| Compound | System | Functional | Remark | Diffusivity activation energy (Ea) [eV] |
|---|---|---|---|---|
| added nitrogen atom in amorphous Ru₇₂B₂₈ | mean over cells, without zero-point energy | r²SCAN | not checked against measurements; a most stable site has a host atom moved to another place, and a lower one may have been missed; an unconverged hop may be higher; for H in metallic glasses such barriers are mostly above the measured ones; a learned potential made the glass | 1.68 |
| added oxygen atom in amorphous Ti₃₈B₂₅N₃₇ | in one cell, at the highest saddle of the easiest endless path, with nearby atoms B 1.49, B 1.69, B 1.73, Ti 2.04, Ti 2.61 Å away, without zero-point energy | PBEsol on rescaled r2SCAN geometries | not checked against measurements; a site's energy may be too low, if the glass itself settled; a most stable site has a host atom moved to another place, and a lower one may have been missed; for H in metallic glasses such barriers are mostly above the measured ones; a learned potential made the glass | 3.31 |
| an extra S atom in amorphous Ti35Al15N50 | in one cell, at the highest saddle of the easiest endless path, with nearby atoms Al 2.25, Al 2.33, Ti 2.34, Ti 2.58, Ti 2.79 Å away, without zero-point energy | r²SCAN | not checked against measurements; the glass itself settled at a site, which makes this unsure; a site's energy may be too low, if the glass itself settled; a most stable site has a host atom moved to another place, and a lower one may have been missed; one hop may have a higher saddle; for H in metallic glasses such barriers are mostly above the measured ones; a learned potential made the glass | 4.05 |
| added carbon atom in amorphous TiSi | mean over cells, without zero-point energy | PBEsol on rescaled r2SCAN geometries | not checked against measurements; a site's energy may be too low, if the glass itself settled; a most stable site has a host atom moved to another place, and a lower one may have been missed; for H in metallic glasses such barriers are mostly above the measured ones; a learned potential made the glass | 2.23 |
| added fluorine atom in amorphous Ru₇₂B₂₈ | in one cell, at the highest saddle of the easiest endless path, with nearby atoms Ru 2.06, Ru 2.08, Ru 2.08, Ru 2.14, Ru 2.60 Å away, without zero-point energy | PBEsol on rescaled r2SCAN geometries | not checked against measurements; a most stable site has a host atom moved to another place, and a lower one may have been missed; for H in metallic glasses such barriers are mostly above the measured ones; a learned potential made the glass | 1.69 |
| added sulfur atom in amorphous Ta₂N | in one cell, at the highest saddle of the easiest endless path, with nearby atoms Ta 2.25, Ta 2.34, Ta 2.38, Ta 2.44, Ta 2.53, Ta 2.78 Å away, without zero-point energy | r²SCAN | not checked against measurements; a most stable site has a host atom moved to another place, and a lower one may have been missed; an unconverged hop may be higher; for H in metallic glasses such barriers are mostly above the measured ones; a learned potential made the glass | 3.49 |
| added oxygen atom in amorphous Ti₄₂Si₈N₅₀ | in one cell, at the highest saddle of the easiest endless path, with nearby atoms Ti 2.01, Si 2.02, Ti 2.03 Å away, without zero-point energy | PBEsol on rescaled r2SCAN geometries | not checked against measurements; a most stable site has a host atom moved to another place, and a lower one may have been missed; for H in metallic glasses such barriers are mostly above the measured ones; a learned potential made the glass | 2.51 |
| added nitrogen atom in amorphous W₂C | in one cell, at the highest saddle of the easiest endless path, with nearby atoms W 1.88, W 1.96, W 2.15, W 2.16 Å away, without zero-point energy | PBEsol on rescaled r2SCAN geometries | not checked against measurements; a most stable site has a host atom moved to another place, and a lower one may have been missed; the chain of hops may not join up in DFT; for H in metallic glasses such barriers are mostly above the measured ones; a learned potential made the glass | 2.11 |
| added nitrogen atom in amorphous Ti₃₅Si₂₂N₄₃ | mean over cells, without zero-point energy | r²SCAN | not checked against measurements; a most stable site has a host atom moved to another place, and a lower one may have been missed; exchange with the host's own atoms wasn't searched, and may be easier; for H in metallic glasses such barriers are mostly above the measured ones; a learned potential made the glass | 2.53 |
| added carbon atom in amorphous Ta₂N | in one cell, at the highest saddle of the easiest endless path, with nearby atoms Ta 2.00, Ta 2.03, Ta 2.18, Ta 2.42 Å away, without zero-point energy | r²SCAN | not checked against measurements; a most stable site has a host atom moved to another place, and a lower one may have been missed; an unconverged hop may be higher; for H in metallic glasses such barriers are mostly above the measured ones; a learned potential made the glass | 3.16 |
| added fluorine atom in amorphous Ti₄₇N₃₃O₂₀ | in one cell, at the highest saddle of the easiest endless path, with nearby atoms Ti 2.01, Ti 2.16, O 2.28, Ti 2.42, Ti 2.47 Å away, without zero-point energy | PBEsol on rescaled r2SCAN geometries | not checked against measurements; the glass itself settled at a saddle, which makes this unsure; a cell of the glass isn't fully settled; the settled glass's own saddles weren't calculated, which makes the barrier unsure; a most stable site has a host atom moved to another place, and a lower one may have been missed; for H in metallic glasses such barriers are mostly above the measured ones; a learned potential made the glass | 2.71 |
| added chlorine atom in amorphous Ru₈₀P₂₀ | in one cell, at the highest saddle of the easiest endless path, with nearby atoms Ru 2.25, Ru 2.27, Ru 2.29, Ru 2.37 Å away, without zero-point energy | RPBE on rescaled r2SCAN geometries | not checked against measurements; a site's energy may be too low, if the glass itself settled; a most stable site has a host atom moved to another place, and a lower one may have been missed; for H in metallic glasses such barriers are mostly above the measured ones; a learned potential made the glass | 1.92 |
| added fluorine atom in amorphous Ti₄₂C₁₇N₄₁ | in one cell, at the highest saddle of the easiest endless path, with nearby atoms Ti 1.99, Ti 2.03, Ti 2.50 Å away, without zero-point energy | PBEsol on rescaled r2SCAN geometries | not checked against measurements; a site's energy may be too low, if the glass itself settled; a cell of the glass isn't fully settled; the settled glass's own saddles weren't calculated, which makes the barrier unsure; a most stable site has a host atom moved to another place, and a lower one may have been missed; for H in metallic glasses such barriers are mostly above the measured ones; a learned potential made the glass | 3.28 |